## Mo(110), with half a layer of O in threefold hollows (2×1), surface Mo atom (bonded to O and 10 Mo, and to O of the adsorbate; 1.1 Å below the adsorbate-free surface's top heavy atom) beside intact adsorbed H2O2, coverage 0.89 per nm²
r2SCAN on r2SCAN+rVV10 geometries results
remark: at best metastable, as a reacted form is lower
net Bader charge of the molybdenum atom in the ground state: 0.46 e
Q_Bader of Mo (final state, incl. core-hole charge): 0.03 e